With PBEsol ΔSCF on r²SCAN+rVV10 geometries, we obtain for a surface Ir atom (bonded to 9 Ir, and to Ga of the adsorbate; level with the adsorbate-free surface's top heavy atom; one of 2 alike) beside reacted GaCl3 (split into Cl2Ga (on Ir) and Cl (on Ir)) on clean Ir(111) (coverage 0.98 per nm²) (remark: its lab check passed, but had no case like this; other products may be lower) an Ir 4f7/2 BE (vs. E_F, one-point calibration to experiment) of 60.27 eV and an Ir 4f7/2 core-level shift with respect to the substrate line of -0.53 eV.